First-principles data

rev-vdW-DF2 predicts that inward diffusion of N at the stepped Ir(211) surface (the most weakly bound atom of an adsorbed layer of 9.6 N atoms/nm² (7 per cell), with the others left on the surface, from its most stable site on the surface to that up to 2.15 Å deep) (remark: not checked against measurements; metastable, as a structure with two adatoms bonded lies lower) has an overall classical barrier height (ZPE excluded) of 1.57 eV, a ΔE_ZPE (transition state minus initial state) of -0.02 eV and an attempt frequency at 300 °C of 7.2e+12 s⁻¹.